Simulation summary

Crystal; Space group; Functional; Remark; Enthalpy of formation [eV per atom]
NaInCu2O4; Amm2; MACE-MPA-0 (machine-learned potential); -; -1.1
NbNiGe2Si2; C2; r²SCAN; doubtful: it includes the strain energy of another functional's geometry; 0.1
CuZn3Sn2; Pmm2; DFT-LDA; -; 0.2
NaTlTe2; I-4m2; r2SCAN+rVV10; doubtful: it includes the strain energy of another functional's geometry; -0.4
ZrTi2N3; P-3m1; PET-MAD-S 1.6 (machine-learned potential); -; -1.9
Hf3ZrTi2N6; P-1; PET-OMat-S (machine-learned potential); -; -1.8
Na6ZnGa2; R-3m; DFT-LDA; -; 0.0
calcium silicon nitride; P-6m2; GGA-PBEsol; doubtful: it includes the strain energy of another functional's geometry; 0.8